- free-standing 2H-phase MoS2 monolayer with one S atom replaced by N2: HSE most stable charge state for EF at midgap 0.00 e, most positive thermodynamically stable charge 1 e, lowest accessible stable charge state q -1 e
- adatom of H on free-standing monolayer WS2 (2H) under 2% biaxial compression: r2SCAN+rVV10 most stable charge state for EF at midgap 0.00 e
- C on Se's site beside a vacancy of Se in the same plane in free-standing monolayer 2H-WSe2: r2SCAN+rVV10 most stable charge state for EF at midgap 0.00 e